First-principles data

ordered Tl2SiTe2.5Se0.5 (P-1)
functional: perturbation theory (r²SCAN)
electronic permittivity, as AMSET was given it: 11.4

CsGa5Te8 (I-4m2), temperature: 600, bands: hse06, carriers: holes, doping: 19
functional: perturbation theory (r²SCAN)
electronic permittivity, as AMSET was given it: 8.3

YBiTe3 (R-3m), temperature: 600, bands: hse06, carriers: holes, doping: 19
functional: perturbation theory (r²SCAN)
electronic permittivity, as AMSET was given it: 13.9

InSiTe3 (R-3), temperature: 600, bands: hse06, carriers: electrons, doping: 19
functional: perturbation theory (r²SCAN)
electronic permittivity, as AMSET was given it: 10.8

LiAlGe6 (P-1), temperature: 900, bands: hse06, carriers: holes, doping: 19
functional: perturbation theory (r²SCAN)
electronic permittivity, as AMSET was given it: 18.1

NiAs-type magnesium telluride
functional: perturbation theory (r²SCAN)
electronic permittivity, as AMSET was given it: 7.6

ordered PtSe0.2S0.8 (P4_2/m), temperature: 600, bands: hse06, carriers: holes, doping: 19
functional: perturbation theory (r²SCAN)
electronic permittivity, as AMSET was given it: 13.1

SrPb4Se5 (I4/m), temperature: 600, bands: hse06, carriers: electrons, doping: 19
functional: perturbation theory (r²SCAN)
electronic permittivity, as AMSET was given it: 12.9